Computed values

compound & space group & functional & remark & average electron effective mass [m₀] \\
\hline
Sr2Br3Cl & P-4m2 & r²SCAN & - & 0.34 \\
Fr2Li2Hg2TeSe3 & C2 & PBEsol & - & 0.10 \\
orthorhombic YSeI & Pmmn & rVV10 & doubtful & 0.65 \\
Cd2HgSSe2 & P3m1 & HSE03 & - & 0.07 \\
tetragonal Y2VPO8 & I-4m2 & WC & - & 1.69 \\
tetragonal BaSr2PbSb2O & I4mm & v2-sregTM & - & 0.38 \\
rhombohedral CuCNTe & R3m & TASK & - & 0.60 \\
monoclinic Na3Li5S4 & Pm & PBEsol & - & 0.35 \\